formula, symmetry, case, functional, remark, result
CoSnZr, P-62m, (11-21) surface, RPBE, -, RPBE adsorption energy of O -2.006 eV
Mg5Pt10Si16, F-43m, (331) surface, DFT (r2SCAN), -, surface energy σ 1.28 J/m²
BiPtTe, P213, -, r²SCAN+rVV10, -, formation energy -0.37 eV/atom
LiMgPdSb, F-43m, compare: mixture, RPBE against the same mixture relaxed again, -, RPBE reaction energy for formation from the competing phases 74 meV atom⁻¹
Bi5CsS8, C2/m, -, hybrid DFT (HSE06), -, magnetic moment per atom 0.00 μ_B/atom
NNb3Zn3, Fd-3m, -, r²SCAN+rVV10, -, shear modulus of elasticity 114 GPa; elastic modulus 285 GPa
Pd13Si2, P-1, (11-2) surface, DFT (r2SCAN), -, surface energy σ 1.43 J/m²
Hg2InBi5, Cm, (11-1) surface, r²SCAN+rVV10, perhaps lowered by a distortion, surface energy σ 0.44 J/m²
Ta3B2, P4/mbm, (201) surface, RPBE, -, RPBE adsorption energy of N -1.52 eV
Bi17O34W3, P1, (100) surface, DFT (r2SCAN), -, surface energy σ 0.40 J/m²
O6Si2V, C2/c, -, hybrid DFT (HSE06), the magnetic order is undecided, magnetic moment per atom 0.00 μ_B/atom
Bi7Cd16GaO48Sb8, R3, -, r²SCANh, -, magnetic moment per atom 0.00 μ_B/atom